Calculated properties

* ferroelectric Pca2_1 Hf0.5Zr0.5O2(001) film sandwiched between O-terminated IrO2(100) electrodes under short-circuit conditions, 8 cation planes thick, ordered alloy, rutile IrO2 strained to fit the film, abrupt single-domain model, polarization counted from cubic fluorite, with 1/2 N added for each outermost cation at its top interface, polarized toward the top interface: LDA on r2SCAN+rVV10 geometries (remark: not checked against measurements; the reference film became distorted at an interface; includes any change in the interface's reconstruction) nitridation energy of the stoichiometric interface (relative to N2 at 0 K, uncorrected) 1.24 eV per N added
* initially clean TiN(100) in which N is replaced by 3 Cl, 2.8 per square nanometre, recoil ejection of Cl from the surface, outward normal impulse on the chlorine atom, bound to the surface via 3 titanium neighbors and recessed 1.02 Å from the highest atom, recoil energy 5.088 eV, one trajectory in a 0.71 nm² cell at 0 K: r2SCAN molecular dynamics (remark: the fragment may still share charge with the slab where its flight was stopped) height gained by the chlorine atom after 9.98 fs 0.52 Å, height gained by the chlorine atom after 21.4 fs 1.05 Å, height gained by the chlorine atom after 34.53 fs 1.58 Å, height gained by the chlorine atom after 47.16 fs 2.02 Å, height gained by the chlorine atom after 63.93 fs 2.52 Å, height gained by the chlorine atom after 83.58 fs 3.04 Å
* aqueous conversion of [Cr(C2H8NO)(OH)(H2O)4]³⁺ (octahedral, quartet, ligand bound by 1 alcohol OH, protonated at amine N and coordinated alcohol O) to [Cr(C2H7NO)(H2O)4]³⁺ (octahedral, quartet, ligand bound by 1 alcohol OH and 1 amine N, protonated at coordinated alcohol O), balanced by liquid water; ligand, in any protonation state: ethanolamine: PBE0-D3(BJ)/SMD//B3LYP-D4 with no outer waters (remark: not checked against measurements) standard free energy change ΔG° at 25 °C 1.7 kJ/mol
* hydroxylated m-ZrO2(-111) slab with 4.5 bridge-bonded OH per nm² of surface, surface Zr atom (bonded to 6 O; 1.9 Å below the adsorbate-free surface's top heavy atom) beside the adsorbed product of the step O-H* + (O)2Zr(NMe2)2* → (O)3Zr(NMe2)* + HNMe2 (earlier: Zr(NMe2)4 binds at O-H and loses NMe2 as HNMe2, then the grafted group loses NMe2 as HNMe2 to another O-H), adsorption density 0.75 nm⁻²: r2SCAN+rVV10 (remark: the product may have lower forms) d_min(Zr–O) 2.05 Å, d_max(Zr–O) 2.19 Å
* Si2CN4 [#41], substitutional gallium on the carbon site: r2SCAN with HSE06 band edges (remark: an unsure finite-size correction; the carriers may be the host's own; a charge may not be stable; the host's gap may be too narrow; this method missed its lab check) (1-/3-) defect level above the top of the valence band 4.70 eV, (1-/3-) defect level below the bottom of the conduction band 1.07 eV
* reaction Al(N(CH3)2)(iPr-amd)* → Al(iPr-amd)* + N(CH3)2* on Al/Cu-terminated η2-CuAl(001) (axes b < c < a), iPr-amd: N,N'-diisopropylacetamidinate: rev-vdW-DF2 (remark: this method missed its lab check) energy barrier for the surface reaction from the adsorbed initial state 1.05 eV
* a rearranged form of hydroxylated tetragonal SrTiO3(001), SrO-ended, with OH that bridge two Sr and lattice OH, after replacing 0.8 OH per nm² by Cl, 1.21 nm² cell: rev-vdW-DF2//r2SCAN+rVV10 vacuum level shift relative to the unmodified surface, referenced to the electrostatic potential deep in the slab 0.70 eV
* C [Fd-3m], S on C's site next to interstitial H, charge 0, spin 1/2, about Cs symmetry, nucleus: C with 4 C at 1.52 to 1.57 Å, 2.48 Å from the atom with the most spin, mean of 2 alike: HSE smallest-magnitude principal value of the ¹³C hyperfine tensor 61.2 MHz, ¹³C hyperfine principal value A2 (intermediate in magnitude) 61.9 MHz, ¹³C hyperfine principal value Azz (largest in magnitude) 65.0 MHz, part of the ¹³C hyperfine constant a_iso due to core-electron spin polarization 1.24 MHz
* the reaction Zr(CH3)F3* + H* → ZrF3* + CH4* on Al-terminated D023-ZrAl3(110): harmonic transition-state theory on rev-vdW-DF2 (remark: this method missed its lab check on barriers; the saddle is only one stage's, and another may be higher; DFT didn't follow the whole path) log10 of the forward rate coefficient in s⁻¹ per surface site at 200 °C, for unit coverages of the reactants 3.8, log10 of the forward rate coefficient in s⁻¹ per surface site at 300 °C, for unit coverages of the reactants 5.5, log10 of the forward rate coefficient in s⁻¹ per surface site at 400 °C, for unit coverages of the reactants 6.8, log10 of the reverse rate constant in s⁻¹ at 300 °C, per site at unit coverages 7.1
* F-43m GaSb host with phosphorus incorporated at 3.12% of the antimony lattice positions (5.5×10²⁰ cm⁻³), periodically repeated neutral impurity, at the pure host's r2SCAN+rVV10 lattice constants, SOC not included: TASK on r2SCAN geometries (remark: not checked against measurements) energy of the L-point electron valley measured from the conduction-band edge, without doping 0.225 eV, dopant-induced change in the L-valley offset from the conduction band edge 0.033 eV, conduction valley offset ΔEΔ from the band edge at k/kX = 0.81 in the undoped crystal 0.684 eV, Δ-valley shift with respect to the CB edge due to doping (valley at 0.81 of Γ→X) 0.063 eV
* amorphous InGaZnO4 with 6.9 OH per nm², those unreacted O-H bonds that were held in place (4 per cell) around the step O-GaMe2* + H2O → O-GaMe(OH)* + CH4 (earlier: GaMe3 binds at O-H and loses Me as CH4), 1.2 nm² cell: finite-field PBEsol (remark: not checked against measurements; one small patch, and a learned potential made the glass; noisy force constants; each bond is taken as a local mode) integrated molar absorption coefficient summed over their IR stretching bands (before the step, field normal to the surface) 39 km/mol
* NH2/NH-terminated β-Si3N4(0001) (6.0 NH2 nm⁻², 6.0 NH nm⁻²), loss peak (mostly the N-H stretch of weakly hydrogen-bonded NH bonded to two Si) in the infrared difference spectrum (after less before, reacting groups only, field normal to the surface, 20 cm-1 line width) of the step N-H* + SiHCl3 → N-SiHCl2* + HCl, supercell cross-section 1.5 nm²: r2SCAN+rVV10 (remark: not checked against measurements; the product may have lower forms) infrared (IR) absorption intensity lost per simulation cell, as for one line of the same height 22 km/mol
* Si2N2O [Cmc21], Mn on Si's site, charge +1, spin 1, about C1 symmetry, nucleus: N with 1 Mn at 1.75 Å and 2 Si at 1.75 to 1.77 Å, 1.75 Å from the atom with the most spin: r2SCAN on HSE06 geometries (remark: in a test radical the isotropic part was over 25% off the all-electron value) isotropic hyperfine parameter A_iso of ¹⁴N -2.88 MHz, ¹⁴N dipolar HFCC A_dip (A∥ = A_iso + 2A_dip) -1.18 MHz
* isolated Zn adatom on the bare AlN(10-10) surface: rev-vdW-DF2 (remark: the same calculation in r2SCAN+rVV10 missed its lab check on barriers) hopping barrier along the easiest diffusion direction 0.316 eV, activation energy for adatom hopping in the second easiest direction 0.586 eV
* θ-Al2O3, substitutional silicon on the aluminum site complexed with substitutional silicon on the aluminum site, charge -1, spin 1/2, on the Al site with 4 O at a mean 1.77 Å and the Al site with 6 O at a mean 1.93 Å, about Cs symmetry, nucleus: Si with 3 O at 1.67 to 1.70 Å and 1 Si at 2.23 Å, part of the defect and with the most spin: DD-PBE0 on HSE06 geometries (remark: this charge is never the stable one) ∫(ρ↑ − ρ↓) dV over the atom's Voronoi cell 0.230 electrons
* SiO2 on fully strained Si0.75Ge0.25(001) (a∥ = a_Si), Si dangling bond (backed by two Si and one Ge, a centre of the Pb family) with added H near the interface, 0.9 Å deep in Si0.75Ge0.25, measured from interface 1: HSE (remark: one site in one model; shallow levels aren't counted; a lower structure may be missing) q (E_VBM ≤ EF ≤ E_CBM, Si0.75Ge0.25) 0.00 e
* the aqueous cleavage of the Si-N bond of Si(NH2)(OH)2-NH2 (a cluster model of silicon nitride) by water (helped by NH3), 3 further explicit waters, etchant at 1 mol/L, associative path: ωB97M-V/SMD//B3LYP-D4 (remark: this method missed its lab check) E_elec(RC) rel. to isolated reactants -40.7 kJ/mol, electronic energy of the first transition state (Si–O bond formation with hydrogen transfer) with respect to the isolated reactants -11.9 kJ/mol, electronic energy ΔE of the first intermediate (an adduct) with the separated reactants as zero -47.7 kJ/mol, relative electronic energy of TS2 (H transfer, separated reactants as zero) -43.3 kJ/mol, electronic energy of the addition intermediate Int2 relative to the separated-reactant asymptote -82.2 kJ/mol, electronic energy of TS3 (Si-N bond cleavage) relative to the separated reactants -57.0 kJ/mol
* vacuum-separated HfO2 (010) slab containing 6 cation planes and constructed from the non-centrosymmetric orthorhombic structure (space group Pca2_1), polar axis c, 2×1 cell, bare, doped with 1 Si for Hf per 53 Å² cell, dopants in the second cation layer at the face with the higher vacuum level before doping: LDA on r2SCAN+rVV10 geometries (remark: not checked against measurements) Si dopant formation energy with α-cristobalite as the source and m-HfO2 as the sink 0.348 eV per Si, vacuum-level offset relative to its undoped value (high-E_vac face minus low-E_vac face, labelled prior to doping) -0.25 eV
* a Si dangling bond (backed by three N) with P in place of the Si near the interface of Si3N4 on the polar faces of Al0.25Ga0.75N, 1.0 Å into the amorphous Si3N4 from interface 2, the N face, (000-1), of Al0.25Ga0.75N against Si3N4: r²SCAN (remark: one site in one model; the defect moves or rebonds away from this site; the same calculation in HSE06 missed its lab check) +2/0 CTL relative to the Al0.25Ga0.75N VBM 1.21 eV
* V2N [#162], substitutional calcium on the vanadium site: r²SCAN (remark: not checked against measurements) Ca impurity formation energy, referenced to bulk Ca and bulk V 3.18 eV
* In-Zn-O in the amorphous phase (In:Zn at. ratio 1:5), In atom (bonded to 5 O at 2.09 to 2.21 Å), no defects, quench #4: LAK on r2SCAN geometries (remark: such values missed their lab check, which had only other elements; a learned potential made the glass) ¹¹⁵In quadrupole coupling C_Q (eQV_zz/h) -151 MHz
* indium at the Σ7 (321)[-111] symmetric tilt grain boundary in fcc copper, 0.96 nm² per solute atom: GGA-PBEsol (remark: only its sign in r2SCAN was checked against measurements) free-surface minus interface segregation energy per solute atom (Rice-Wang, negative = embrittling), with the most stable site on either fracture surface -0.52 eV
* amorphous In-Ga oxide (In:Ga = 1:5), In atom (bonded to 4 O; 3.21 Å from the defect) at interstitial H (charge +1; as a hydroxyl; nearest metals Ga at 2.3 Å, Ga at 2.5 Å, Ga at 2.7 Å, In at 2.9 Å and In at 3.1 Å): LAK on r2SCAN geometries (remark: such values missed their lab check, which had only other elements; a learned potential made the glass) ¹¹⁵In quadrupole coupling C_Q (eQV_zz/h) -358 MHz
* amorphous Ga-Zn oxide (Ga:Zn = 1:5), 15 O atoms (those within 4 Å of the defect) at an O vacancy holding one H (charge -1; as H on metal; the missing O was bonded to 4 Zn; nearest metals Zn at 1.6 Å, Zn at 1.8 Å, Zn at 1.8 Å, Zn at 2.5 Å and Zn at 3.4 Å): r²SCAN (remark: not checked against measurements; a learned potential made the glass; metals trap two of the electrons, and in HSE06 such forms are almost never as stable as charge +1; without the cell's charged background, about 0.2 eV higher per unit of positive charge) initial-state ⟨EB(defect) − EB(no defect)⟩ for the O 1s level of the same atoms -0.11 eV
* amorphous InGaZnO_x (In/Ga/Zn molar ratio 1/1/2), O atom (bonded to 1 In, 1 Ga and 1 Zn; 3.25 Å from the defect) at an O vacancy holding two H (charge +2; as one H on metal and a hydroxyl; the missing O was bonded to 1 In, 1 Ga and 2 Zn; nearest metals Zn at 2.0 Å, Zn at 2.0 Å, In at 2.2 Å, Ga at 2.4 Å and Zn at 3.4 Å): HSE06 on r2SCAN geometries (remark: such values missed their lab check; a learned potential made the glass) ¹⁷O quadrupole coupling C_Q (eQV_zz/h) 4.67 MHz
* wurtzite GaN [P63mc], As on N's site next to Mg on Ga's site, charge 0, spin 1/2, about C3v symmetry, nucleus: Ga with 4 N at 1.91 to 1.96 Å, 3.7 Å from the atom with the most spin, mean of 6 alike: DD-PBE0 on HSE06 geometries (remark: the isotropic part lacks core polarization) isotropic hf interaction constant a of ⁶⁹Ga -7.84 MHz, ⁶⁹Ga anisotropic hyperfine parameter b (A∥ = a + 2b) 0.25 MHz
* SiHMe3 adsorbed on hydroxylated β-Ga2O3(010), with 5.8 terminal OH and 5.8 bridging OH per nm², coverage 0.73 per nm², intact: r2SCAN+rVV10 (remark: not checked against measurements) adsorption energy (negative if bound) -0.62 eV
* a free-standing (-111) film of 6 cation layers cut from monoclinic (P21/c) HfO2, bare, doped with 2 Al for Hf and 1 O vacancy per 44 Å² cell, dopants in the second cation layer: PBEsol on r2SCAN+rVV10 geometries (remark: not checked against measurements; includes a move of the O vacancy to the surface) ΔE_vac(doped) − ΔE_vac(undoped) with ΔE_vac taken as dopant-side face minus far face -0.24 eV
* MgO [Fm-3m], Ag on Mg's site, charge +2, spin 1/2, about D4h symmetry, nucleus: Ag with 6 O at 2.02 to 2.17 Å, part of the defect and with the most spin: r2SCAN on HSE06 geometries (remark: transition-metal guests' couplings missed their lab check; the orbital term is left out, and may be large) b(¹⁰⁷Ag) (A∥ = a + 2b) -21.1 MHz
* 4H-SiC [#186], substitutional boron on the carbon site complexed with substitutional magnesium on the silicon site, carbon and silicon sites both quasi-cubic, net magnetic moments of 0 and 1 μB for charge states -1 and -2 respectively, charge state -1 in a metastable configuration: HSE (remark: such energies were too low in their lab check) Eem for electron capture at q = -1 (vertical, if radiative) 0.88 eV, vertical optical ionization energy, electron to the conduction band, initial charge state -2 1.71 eV, vertical emission energy for radiative capture of a hole by the defect in charge state -2 1.43 eV, E_abs for hole photoemission to the valence band from q = -1 (vertical) 2.26 eV
* InP(110) (clean surface), N atom (in C6H18N3Ti; bonded to 2 C and Ti; one of 2 alike) of the adsorbed product of the step Ti(NMe2)4 → Ti(NMe2)3* + NMe2*, adsorption density 0.68 nm⁻²: r2SCAN on r2SCAN+rVV10 geometries (remark: the product may have lower forms) Bader charge on N in the ground state -1.22 e, Bader charge on N in the core-hole state, including the charge of the hole -1.17 e, number of electrons gained by the adsorbate on core-hole formation from Bader analysis, which overestimates the charge transfer 0.31
* gaseous TaCl5(NHMe2), name: pentachloro(dimethylamine)tantalum: G0W0@ωB97X-D3(BJ)//ωB97X-D3(BJ) (remark: not checked against measurements) binding energy of occupied level 1, counted from the highest, with levels of like energy grouped 10.7 eV, binding energy of occupied level 2, counted from the highest, with levels of like energy grouped 11.3 eV, binding energy of occupied level 3, counted from the highest, with levels of like energy grouped 11.4 eV, binding energy of occupied level 4, counted from the highest, with levels of like energy grouped 12.4 eV, binding energy of occupied level 5, counted from the highest, with levels of like energy grouped 12.6 eV, binding energy of occupied level 6, counted from the highest, with levels of like energy grouped 13.1 eV